First-principles data

1. Pb₅S₂SeTe₂ (010) in No. 44, 6.2 Å film: DFT-PBEsol EA 3.22 eV
2. Sc₃CP in No. 63: AM05 calculated E_g 0.00 eV
3. MgVN₂ (112̄0) in No. 166, 4.3 Å film: SCAN+rVV10 EA 3.71 eV
4. Ca₂Cu₃ZnGe₄ in No. 115, Vac_{Ge}× (site 3 of 3), 30-atom cell: DFT-HSE06 near-Fermi-level density of states (DOS, window half-width ≈ 0.4 eV) 0.331 states/eV per atom
5. Cs₂TiF₄Cl₂ in No. 12, Br_{Cl}, 1 in 8: GW (G0W0 from r2SCAN) calculated widest gap in the density of states around E_F 6.953 eV, calculated E_LUMO − E_HOMO 6.953 eV
6. Cs₂BaThS₄ in No. 10, S_{Th}×, 32-atom cell: DFT-r2SCAN calculated widest gap in the density of states around E_F 1.031 eV, calculated E_LUMO − E_HOMO 1.031 eV
7. MoPt₂Si₃ in No. 26: MS1 near-Fermi-level density of states (DOS, window half-width ≈ 0.4 eV) 0.197 states/eV per atom
8. La₈P₃NTe₄ in No. 166, Vac_{La}× (next to 3 P and 3 Te), 32-atom cell: r2SCAN+SOC near-Fermi-level density of states (DOS, window half-width ≈ 0.4 eV) 0.347 states/eV per atom
9. Y3TiGa12 in P4/mmm, neutral Ti-on-Y antisite (site 1 of 2), 32-atom cell: SCAN+rVV10 near-Fermi-level density of states (DOS, window half-width ≈ 0.4 eV) 0.402 states/eV per atom
10. FeCoAl in No. 156, Vac_{Co}× (14-fold site), 36-atom cell, from the pure elements: DFT-r2SCAN defect formation enthalpy ΔH_f 1.50 eV
11. Pb₈Se₃Te₅ in No. 25, Vac_{Te}× (site 3 of 3), 32-atom cell, from the pure elements: mBEEF (remark: doubtful: it includes the strain energy of another functional's geometry) defect formation enthalpy ΔH_f 2.17 eV
12. SbSI (antimony sulfoiodide) in No. 12: DD-r2SCANH calculated widest gap in the density of states around E_F 2.189 eV, calculated E_LUMO − E_HOMO 2.189 eV [expt.: SbSI (phase not stated): optical gap 1.79 eV (indirect forbidden gap, powdered single crystals, diffuse reflectance)]
13. RbNaO (100) in No. 129, 4.0 Å film: DFT-HSE06 EA 0.93 eV
14. CdZn₃S₃Se in No. 8: DD-RSH-CAM calculated widest gap in the density of states around E_F 3.205 eV, calculated E_LUMO − E_HOMO 3.205 eV
15. PdAu2Zn6 in C2/m: DFT-HSE06 (remark: doubtful: it includes the strain energy of another functional's geometry) heat of formation -0.32 eV per atom
16. V₅RuSi₂ in No. 115, Va_{Ru}×, 32-atom cell: DFT (LDA) near-Fermi-level density of states (DOS, window half-width ≈ 0.4 eV) 0.799 states/eV per atom
17. TiTa₂NbC₄ in No. 160: DFT-r2SCAN cell length a 3.142 Å, length of lattice vector c 30.74 Å
18. MgYRh in No. 62, Al_{Mg}, 1 in 8: DFT-PBEsol near-Fermi-level density of states (DOS, window half-width ≈ 0.4 eV) 0.525 states/eV per atom
19. HgZn2Te3 in Imm2, (010) surface, 13.2 Å film: DFT-HSE06 γ_surf 0.26 J/m²
20. Ba₅S₄Te in No. 87: DFT-HSE06 calculated E_g 2.74 eV
21. LaPt₆Ga₄ in No. 187, La_{Ga}× (9-fold site), 33-atom cell, from the pure elements: DFT-PBEsol (remark: doubtful: the cell, or its vacuum, may be too small for this result) defect formation enthalpy ΔH_f 1.65 eV
22. Ta₃NbW₂Ru₂ in No. 25, Nb_{W}×, 32-atom cell, from the pure elements: r2SCAN+SOC (remark: doubtful: it includes the strain energy of another functional's geometry) defect formation enthalpy ΔH_f 0.12 eV
23. MgPSe₃ in No. 148, 2D sheet, 3 layers: r2SCAN+D3(BJ) EA 3.81 eV
24. UMoC2 in Pnma: SG4 (remark: doubtful: it includes the strain energy of another functional's geometry) heat of formation -0.36 eV per atom